Calculated properties

When MgHfN2 [I41/amd] is calculated with r2SCAN meta-GGA, the density is 8.589 g/cm³, the mean NN distance is 2.197 Å, the lattice parameter a is 4.418 Å, the cell parameter along the c axis is 9.143 Å and the Hf-site bond length averaged over the 6 nearest neighbours is 2.205 Å.
We ran r2SCAN meta-GGA on Sc4Nb4SnGe3 [I4mm] and found that its density is 6.252 g/cm³, its mean NN distance is 2.816 Å, its lattice parameter a is 5.604 Å, its cell parameter along the c axis is 15.02 Å, its mean interatomic distance between germanium and its 9 nearest neighbouring atoms is 2.837 Å and its mean interatomic distance between tin and its 9 nearest neighbouring atoms is 2.882 Å.
We ran r2SCAN meta-GGA on GaInRb2H4 [No. 38] and found that its density is 3.406 g/cm³, its mean NN distance is 2.025 Å, its lattice parameter a is 4.844 Å, its b is 5.751 Å, its cell parameter along the c axis is 12.58 Å and its Rb-site bond length averaged over the 6 nearest neighbours is 2.915 Å.
We ran r2SCAN meta-GGA on Pt3Ag [P4/mmm] and found that its density is 18.29 g/cm³, its mean NN distance is 2.770 Å, its lattice parameter a is 2.770 Å, its cell parameter along the c axis is 8.204 Å and its Ag-site bond length averaged over the 12 nearest neighbours is 2.848 Å.
When Cd6S5Te [No. 8] is calculated with r2SCAN meta-GGA, the density is 4.957 g/cm³, the mean NN distance is 2.564 Å, the lattice parameter a is 22.00 Å, the b is 4.239 Å, the cell parameter along the c axis is 7.329 Å and the conventional unit-cell parameter β is 109.3 degrees.
We ran r2SCAN meta-GGA on GeSe2 [P42/mnm] and found that its density is 5.367 g/cm³, its mean NN distance is 2.512 Å, its lattice parameter a is 6.189 Å, its cell parameter along the c axis is 3.725 Å and its Se-site bond length averaged over the 3 nearest neighbours is 2.572 Å. In the lab, GeSe2 (amorphous) shows a density of 4.22 g/cm³.
We ran r2SCAN meta-GGA on AuCuLaMg [No. 160] and found that its density is 7.885 g/cm³, its mean NN distance is 2.795 Å, its lattice parameter a is 4.637 Å, its cell parameter along the c axis is 14.38 Å and its Cu-site bond length averaged over the 10 nearest neighbours is 2.969 Å.
When AgCa3 [No. 221] is calculated with DFT (PBEsol), the density is 3.098 g/cm³, the mean NN distance is 3.509 Å, the lattice parameter a is 4.963 Å and the Ag-site bond length averaged over the 12 nearest neighbours is 3.509 Å.
We ran r2SCAN meta-GGA on cubic calcium metasilicate perovskite [No. 221] ([001] axis strained uniaxially by +2%) and found that its density is 4.202 g/cm³, its mean NN distance is 1.931 Å, its shortest center-to-vertex distance in the Ca coordination polyhedron is 2.510 Å, its maximum distance from Ca to its first-shell neighbors is 2.543 Å and its ⟨ε⊥⟩ is -0.582 %. When unstrained CaSiO3 (perovskite, Pm-3m) is measured, the density is 4.23 g/cm³ (298 K).
We ran r2SCAN meta-GGA on BaCaSnBi [Pmmm] and found that its density is 6.167 g/cm³, its mean NN distance is 3.570 Å, its mean interatomic distance between calcium and its 12 nearest neighbouring atoms is 3.647 Å and its mean interatomic distance between barium and its 12 nearest neighbouring atoms is 3.647 Å.
We ran DFT (PBEsol) on Al4NbEr [No. 216] and found that its density is 5.851 g/cm³, its mean NN distance is 2.791 Å, its lattice parameter a is 7.476 Å and its Er-site bond length averaged over the 16 nearest neighbours is 3.134 Å.
When AlB2P3 [No. 156] is calculated with HSE06 hybrid DFT, the density is 2.735 g/cm³, the mean NN distance is 2.025 Å and the mean interatomic distance between phosphorus and its 3 nearest neighbouring atoms is 2.075 Å.